DFT results

Compound	Space group	Case	Method	Result
GaGeNi	Cmce	-	r2SCAN meta-GGA	magnetic moment 0.00 μB/atom
Cu₂Se₃SiTeZn	Cm	palladium atom occupying a copper lattice site	the study of a defect (r²SCAN, along one configuration coordinate)	width of the defect's emission band at half its height, at 300 K 0.32 eV; defect's Huang-Rhys factor 44.8